Calculated properties

When a substitutional Cr impurity at the Ga site in InGaZnO4 (P2/m) (Ga and Zn ordered in rows, charge +2, spin 1/2, about Cs symmetry, nucleus: In with 6 O at 2.13 to 2.27 Å, 3.61 Å from the atom with the most spin, mean of 2 alike) is calculated with HSE (remark: the isotropic part lacks core polarization), the principal ¹¹⁵In hyperfine value (smallest in size) is 15.5 MHz, the principal ¹¹⁵In hyperfine value (middle in size) is 15.8 MHz and the principal ¹¹⁵In hyperfine value (largest in size) is 23.1 MHz.
When F on O's site next to Mg on In's site in bixbyite In2O3 (Ia-3) (charge +1, spin 1/2, on the In site with 6 O at a mean 2.18 Å, about C1 symmetry, nucleus: In with 6 O at 2.12 to 2.29 Å, 2.29 Å from the atom with the most spin) is calculated with HSE (remark: the isotropic part lacks core polarization), the principal ¹¹⁵In hyperfine value (smallest in size) is -49.9 MHz, the principal ¹¹⁵In hyperfine value (middle in size) is -51.9 MHz and the principal ¹¹⁵In hyperfine value (largest in size) is -57.9 MHz.